First-principles data

| crystal | case | theory | remark | C_Q (e²qQ/h) of ¹⁷O [MHz] |
|---|---|---|---|---|
| amorphous In-Ga-Zn-O (In:Ga:Zn = 3:1:1) | O atom (bonded to 2 In and 2 Zn; 3.27 Å from the defect) at interstitial H (charge +1; as a hydroxyl; nearest metals Ga at 2.4 Å, Zn at 2.7 Å, Zn at 2.8 Å, Zn at 2.9 Å and Ga at 3.0 Å) | HSE06 on r2SCAN geometries | such values missed their lab check; a learned potential made the glass | -2.26 |